DFT results

crystal	system	functional	remark	log10 of the rate constant in s⁻¹ at 400 °C	log10 of the rate constant in s⁻¹ at 600 °C	log10 of the rate constant in s⁻¹ at 800 °C	log10 of the rate constant in s⁻¹ at 1000 °C
Ge-terminated Si(001)-(2×1), clean apart from the reaction site, with Ge as the top atomic layer	reaction SiH3* → SiH2* + H* (decomposition of an adsorbed fragment; the group's H moves to a surface Ge atom that is three or more bonds from its site, and its Si atom bonds to a surface Ge atom that is two bonds from its site) at the two atoms of one dimer (Ge-SiH3 and Ge-H), slab model with a 2.36 nm² lateral cell	transition-state theory on r²SCAN+rVV10	this method missed its lab check on barriers; a state with two lone dangling bonds may have a lower, spin-polarized form	1.2	3.6	5.2	6.2
otherwise H-saturated Si(001)-2×1 with in-plane strain ε∥ = +3.0%	reaction Cl* + H* → HCl(g) (recombinative desorption) at neighbouring atoms of two dimers in one row (Si-Cl and Si-H), slab model with a 2.51 nm² lateral cell	transition-state theory on rev-vdW-DF2//r²SCAN+rVV10	r2SCAN+rVV10 missed its lab check on barriers; the products lie above the transition state	-6.2	-1.5	1.4	3.4